Computed values

crystal	symmetry	system	theory	remark	result	experiment
GaTiTaO₆	P4₂nm	neutral Ga antisite on the Ti site, 36-atom host supercell, chemical potentials taken from the elemental phases	DFT-r2SCAN	doubtful: it includes the strain energy of another functional's geometry	E_form 5.85 eV	-
orthorhombic-I ZrO₂	Pbca	-	SevenNet-l3i5 (machine-learned potential)	-	formation energy per atom -3.34 eV per atom	ZrO2 (phase not stated): formation enthalpy -1100.6 kJ/mol (298 K)
BeZnO2	I-42d	(110) surface, 9.0 Å film	DFT (LDA)	-	computed VBM–CBM gap 2.73 eV	-
In₂GaAs₃(11-20)	P3m1	film 4.2 angstroms in thickness	HSEsol	-	ionization potential 5.60 eV	-
MgZnO₂	P-4m2	neutral Zn vacancy, 32-atom host supercell, chemical potentials taken from the elemental phases	rev-vdW-DF2	doubtful: it includes the strain energy of another functional's geometry	E_form 6.14 eV	-
HfWO4	P21	-	DFT-r2SCAN	doubtful: it includes the strain energy of another functional's geometry	formation energy per atom -2.78 eV per atom	-
Ge2SiN4	Pm	-	DFT-PBE	-	volume per atom 12.1 Å³ per atom	-
Hf₃TiN₄	Pm-3m	neutral N vacancy (next to 4 Hf and 2 Ti), 32-atom host supercell, chemical potentials taken from the elemental phases	DFT-PBE	-	E_form 3.06 eV	-
Al₃PN₂(110)	Cmc2₁	film 5.0 angstroms in thickness	DFT-HSE06	-	computed direct band gap 2.969 eV	-
Sb₂Ge₃O₉	P6₃/m	-	r²SCAN+rVV10	-	computed direct band gap 3.829 eV	-
Na₃CuO₂	R-3c	-	MACE-MPA-0 (machine-learned potential)	-	formation energy per atom -1.19 eV per atom	-
alpha-PbO2-type SnO₂(001)	-	film 5.2 angstroms in thickness	DFT-r2SCAN	-	mean nearest-neighbour (NN) spacing 1.996 Å; height difference between the highest and lowest nuclei in the film 4.315 Å; minimum nearest-neighbour distance 1.967 Å	-
B2 NiAl	Pm-3m	(110) surface, 10.1 Å film	DFT-PBEsol	-	mean nearest-neighbour (NN) spacing 2.442 Å; height difference between the highest and lowest nuclei in the film 8.262 Å; minimum nearest-neighbour distance 2.392 Å	-
Mg2GaAl3O8	R-3m	Ge substituting for Al, 1 in 6	DFT-r2SCAN	doubtful	net μ_spin per cell 0.360 μ_B; largest local magnetic moment (spin contribution) 0.086 μ_B	-
m-HfO₂(001)	-	film 5.2 angstroms in thickness	PW91	doubtful: it includes the strain energy of another functional's geometry	surface energy 1.25 J/m²	-
HfZrSe₃Te	Pm	-	PBE+D3(BJ)	-	unit-cell parameter a 6.261 Å; unit-cell parameter b 3.748 Å; c-axis lattice parameter 6.527 Å; theoretical density 6.876 g/cm3; mean nearest-neighbour (NN) spacing 2.700 Å; cell angle beta (conventional cell) 90.07 °	-
CoAg	P-6m2	(11-20) surface, 7.9 Å film	optB88-vdW	doubtful: it includes the strain energy of another functional's geometry	surface energy 1.26 J/m²	-
WMoS₄	Cm	2D slab, layer count 1	DFT (LDA)	-	CBM depth below vacuum 4.29 eV	-
SnGeO₄	Cmmm	-	DFT-PBE	-	unit-cell parameter a 6.527 Å; unit-cell parameter b 6.645 Å; c-axis lattice parameter 3.086 Å; theoretical density 6.334 g/cm3; mean nearest-neighbour (NN) spacing 1.952 Å; avg. distance from Ge to its 6 NNs 1.946 Å	-
ZnCdNi₄O₈	F-43m	-	PBEsol+U	-	computed VBM–CBM gap 0.00 eV	-
WTiO4	P21/c	(001) surface, 4.9 Å film	DFT-PBEsol	-	ionization potential 4.78 eV	-
stishovite (SiO₂)	P4₂/mnm	(100) surface plane, film 12.7 angstroms in thickness	PBE0@PBE	-	CBM depth below vacuum 3.07 eV	SiO2 (amorphous): electron affinity 0.9 eV (300 K, approximate)
CsCoCl₃	P6₃/mmc	-	DFT-HSE06	-	magnetic moment per atom 0.60 μ_B/atom	-
Zn2InAlGa2O8	Cm	-	DFT-PBE	-	volume per atom 11.3 Å³ per atom	-
FeCo₄	Immm	-	DFT-PBE	-	magnetic moment per atom 1.83 μ_B/atom	Fe0.2Co0.8 (alloy): saturation moment per atom 1.95 μB
C40 TaSi2	P6422	(0001) surface, 6.6 Å film	DFT-PBEsol	-	E_vac − E_F 4.28 eV	TaSi2 (P6222): work function 4.71 eV (298 K)
WMoS3Se	Cm	sheet, 1 layer	DFT (LDA)	-	electron effective mass m* 0.41 m_e	-
Au₂Ag(0001)	P-3m1	film 14.1 angstroms in thickness	DFT-r2SCAN	doubtful	E_vac − E_F 4.93 eV	-
CdZrCSe(11-20)	P3m1	film 4.0 angstroms in thickness	DFT-r2SCAN	-	ionization potential 4.24 eV	-
CdSn₅O₆	Pm	2D slab, 2L	DFT (LDA)	doubtful	ionization potential 4.27 eV	-
GaAlN₂(11-20)	P3m1	film 9.4 angstroms in thickness	DFT-PBE	doubtful: it includes the strain energy of another functional's geometry	surface energy 2.00 J/m²	-
CoNiSi₄	Imma	neutral Ni vacancy (site 2 of 2), 24-atom host supercell, chemical potentials taken from the elemental phases	DFT (LDA)	doubtful: it includes the strain energy of another functional's geometry	E_form 2.86 eV	-